Al2Cu4NbTi (P4/mmm) by PET-OMat-S (machine-learned potential) => formation energy -0.20 eV per atom
VTa3P4 (Pmm2), on the lattice of VMo3P4 by r²SCAN => density of states within about 0.2 eV of the Fermi level 0.176 states/eV per atom
ZnSn3O4 (I4mm), +2% uniaxial strain along [001], other dimensions held by PBE+D3(BJ) => mean electron effective mass 0.36 electron masses
MoNi (P4/mmm) by GGA-PBE (remark: without LO-TO splitting) => highest zone-center phonon frequency 273 cm⁻¹
Cr2Li3MnO6 (P-1) by PBE+U => net magnetic moment 0.00 μB per atom
Ge2Si5Sn (P3m1), under biaxial strain of -1.6% in the (0001) plane by r²SCAN => density of states within about 0.2 eV of the Fermi level 0.113 states/eV per atom, energy relative to the unstrained cell 7.027 meV/atom, mean in-plane stress, positive in tension -3.108 GPa
germanium carbide (P-6m2) by LDA (remark: without LO-TO splitting) => highest zone-center phonon frequency 879 cm⁻¹
BaO6SrZr2 (P4/mmm) by GGA-PBEsol (remark: doubtful) => hole mass (harmonic mean over directions) 1.235 m_e
BaPb (Cmcm) by LDA+SOC => density of states within about 0.2 eV of the Fermi level 0.467 states/eV per atom, mean Fermi velocity 3.449 10⁵ m/s
antifluorite lithia, under biaxial strain of +3.6% in the (001) plane by rigid-ion Morse (force field) => lowest optical phonon at the zone centre (negative if imaginary) 438.7 cm⁻¹
Cu3Sb4V2 (P6_3/mmc), -0.75% [1-100] uniaxial strain by r²SCAN => density of states within about 0.4 eV of the Fermi level 0.429 states/eV per atom, energy relative to the unstrained cell 0.583 meV/atom, uniaxial stress, positive in tension -1.219 GPa
orthorhombic sodium hydroxide, at p = 3 GPa by HSE06@PBE => calculated smallest direct gap 4.969 eV